Simulation summary

With PBEsol, we obtain for EuCd₂As₂(0001) (P3̄m1) (21.3 Å thin film) a magnetic moment of 1.40 μB per atom.
Calculations on cobalt antimony sulfide(001) (P2₁3) (8.8 Å thin film) with LDA+U (remark: doubtful: it includes the strain energy of another functional's geometry) yield a surface energy per unit area of 1.15 J m⁻².
With PBEsol, we obtain for Zr_{Hf} (10-fold site) in a sheet of ordered HfTe₁.₅S₁.₅ (biaxial strain ε∥ = +1%, Zr doping level 12.5%) a work function of 4.89 eV.
Calculations on neutral Hfᵢ in ordered HfS₀.₅SeTe₀.₅ (P3m1) (24-atom cell, μi = μi(pure element)) with r2SCAN+rVV10+SOC (remark: doubtful: it includes the strain energy of another functional's geometry) yield a formation energy of -0.83 eV.
With LDA, we obtain for the (100) surface of TiNiGe2 (Pmn21) (7.7 Å film) (remark: doubtful: it includes the strain energy of another functional's geometry) a surface energy per unit area of 1.47 J m⁻².
Calculations on Ge_{Ga} in InGaO₃ (P6₃/mmc) (sublattice concentration 1/6) with PBE+D3 (remark: doubtful: it includes the strain energy of another functional's geometry) yield an energy of substitution of 1.59 eV.
With PBE, we obtain for neutral V_{C} in Zr₂CSe (R3̄m) (28-atom host supercell) a density of electronic states g(E) within roughly 0.4 eV on either side of the Fermi level of 0.460 states/eV per atom.
Calculations on rocksalt lead selenide(110) (13.1 Å thin film) with HSE06@PBE yield an ionization potential (IP) of 4.81 eV.
With PBE+D3(BJ), we obtain for a freestanding sheet of Mo₃SnTe₈ (Pm) (layer count 2) a cleavage energy of 0.59 J m⁻².
With PBE, we obtain for B20 manganese monosilicide(001) (P2₁3) (4.5 Å thin film) a magnetic moment of 1.11 μB per atom.
With PBEsol, we obtain for AlFeCoNi (I4/mmm) a magnetic moment of 1.04 μB per atom.
With PW91, we obtain for neutral V_{Rh} in Ni3Sn-type MoRh₃ (24-atom host supercell) a density of electronic states g(E) within roughly 0.4 eV on either side of the Fermi level of 0.849 states/eV per atom.